Calculated properties

β-FeSi2, temperature: 300, mass of: Fe, mass: 101.1 by Boltzmann equation in r2SCAN, with Fe's mass set to 101.1 → share of the lattice thermal conductivity that is tunnelling between modes at 300 K by the Boltzmann equation in r2SCAN, with one element's mass changed 2.22 %, share of the heat-carrying phonons' scattering that is by four-phonon collisions at 300 K by the Boltzmann equation in r2SCAN, with one element's mass changed 1.7 %, free path beyond which half of the heat is carried at 300 K by the Boltzmann equation in r2SCAN, with one element's mass changed 68.7 nm, lattice thermal conductivity along a at 300 K by the Boltzmann equation in r2SCAN, with one element's mass changed 24.14 W/(m K), lattice thermal conductivity along b at 300 K by the Boltzmann equation in r2SCAN, with one element's mass changed 21.26 W/(m K), lattice thermal conductivity along c at 300 K by the Boltzmann equation in r2SCAN, with one element's mass changed 21.56 W/(m K)
HfZr4C4 (I4/m) by r2SCAN, Reuss's bound at 300 K → Reuss bulk modulus at 300 K by r2SCAN 185.2 GPa
α-Ta2C by the Boltzmann equation for a metal (on r2SCAN's electron-phonon coupling, with PBEsol's spin-orbit correction) → mean free path of electrons at 300 K in r2SCAN, with any correction for spin-orbit coupling 14.9 nm, phonon-limited resistivity at 300 K in r2SCAN, with any correction for spin-orbit coupling 26.60 μΩ cm, resistivity at 300 K of a square wire 8 nm wide in r2SCAN, with any correction for spin-orbit coupling 57.2 μΩ cm, Drude lifetime of the electrons at 300 K 24.7 fs, ratio of the highest to the lowest resistivity by direction in r2SCAN, with any correction for spin-orbit coupling 1.39, phonon-limited resistivity at 300 K along the best direction in r2SCAN, with any correction for spin-orbit coupling 21.60 μΩ cm
ZnIn2SnP4 (I-42m) by r²SCAN → density 4.62 g/cm³, energy above competing phases 7 meV/atom, cohesive energy 3.20 eV/atom
Ag2ZnSnTe3Se (Cm) by r2SCAN+rVV10 (remark: without scattering by electrons) → lattice thermal conductivity along a at 300 K by the Boltzmann equation in r2SCAN 1.28 W/(m K), lattice thermal conductivity along b at 300 K by the Boltzmann equation in r2SCAN 1.19 W/(m K), lattice thermal conductivity along c at 300 K by the Boltzmann equation in r2SCAN 1.00 W/(m K), mean lattice thermal conductivity with one isotope of each element at 300 K by the Boltzmann equation in r2SCAN 1.12 W/(m K), lattice thermal conductivity in its best direction at 300 K by the Boltzmann equation in r2SCAN 1.28 W/(m K)
CdAlAsS (R3m) by HSE → highest vibration at Γ, without the longitudinal shift, in HSE06 413 cm⁻¹, strength of the strongest infrared line in HSE06 578 km/mol per formula unit, strength per volume of all the infrared lines in HSE06 15.07 km/mol per Å³, share of the strongest infrared line in the strength of all, in HSE06 40 %
MgMnTe2 (P-4m2) by r2SCAN, with PBEsol+U's ε∞ → highest vibration at Γ, with the longitudinal shift 287 cm⁻¹, static birefringence 0.0188
BiSc4Te3 (Cmmm) by r2SCAN+rVV10 → energy of formation -1.2 eV/atom
Cu2Mg(PO4)2 (P1) by Boltzmann equation in r2SCAN+U+rVV10 → share of the lattice thermal conductivity that is tunnelling between modes at 300 K by the Boltzmann equation in r2SCAN+U 4.25 %, mean width of the phonons, as a share of their frequency, in r2SCAN+U with dispersion forces at 300 K 1.71 %
CaSnO3 (I4/mcm) by MPB, on r2SCAN with the gap of HSE06 → least pitch of two waveguides at 450 nm 893 nm
ordered Hf0.75Ti0.25O2 (P-1) by r²SCAN → electronic permittivity by r2SCAN 5.04
CuAu-ordered In0.5Al0.5As by r2SCAN+rVV10 → lattice thermal conductivity along a at 300 K by the Boltzmann equation in r2SCAN 27.00 W/(m K), lattice thermal conductivity along b at 300 K by the Boltzmann equation in r2SCAN 27.00 W/(m K), lattice thermal conductivity along c at 300 K by the Boltzmann equation in r2SCAN 20.08 W/(m K), free path beyond which half of the heat is carried at 300 K by the Boltzmann equation in r2SCAN 201.8 nm, mean lattice thermal conductivity with one isotope of each element at 300 K by the Boltzmann equation in r2SCAN 24.75 W/(m K), share of the heat-carrying phonons' scattering that is by four-phonon collisions at 300 K by the Boltzmann equation in r2SCAN 14.0 %
rock salt CdS, temperature: 600, bands: hse06, doping: 21 by r2SCAN's bands fitted to HSE06's (with spin-orbit coupling) → band gap of the bands used, in HSE06 with spin-orbit coupling, negative for an overlap 1.23 eV
GaMo4Se8 (F-43m) by r²SCAN → energy of formation -0.7 eV/atom
ScTi3N4 (I4/mmm) by G₀W₀@r2SCAN → lifetime of electrons at 2 eV by G0W0 2.8 fs, inelastic mean free path of electrons at 2 eV by G0W0 0.6 nm, inelastic mean free path of electrons at 5 eV by G0W0 0.3 nm, lifetime of holes at 2 eV by G0W0 4.8 fs, inelastic mean free path of holes at 2 eV by G0W0 3.08 nm
X2-Sc2SiO5 (C2/c) by r²SCAN → shear modulus 70 GPa, Young's modulus 178 GPa